DFT results

IrZr₄ [I4/m] was studied in the RPA on a reaction (on r²SCAN's orbitals), where its RPA energy released on H₂ uptake equals 1.90 eV per molecule.
Within the RPA on a reaction (on r²SCAN's orbitals), Al₂CoZr₆ [P6̄2m] is found to have a RPA energy released on H₂ uptake of 1.43 eV per molecule.
Within the RPA on a reaction (on r²SCAN's orbitals), Cu₂Y₃ [P4/mbm] (reaction: uptake_H2) is found to have a RPA energy released on H₂ uptake of 2.42 eV per molecule.